Ta3TiVC5 (I4mm) (+1.5% uniaxial strain parallel to [001]) was studied in DFT (PBE), where its a-axis lattice constant equals 3.110 Å, its length of lattice vector c equals 22.30 Å, its density equals 10.80 g cm⁻³, its mean NN distance equals 2.186 Å, its shortest bond length from V to its first coordination sphere equals 2.186 Å and its distance from vanadium to the furthest atom in its first coordination sphere equals 2.199 Å.
Within r²SCANh, AlTaO4 (Cmc21) is found to have a calculated bandgap energy of 4.7 eV.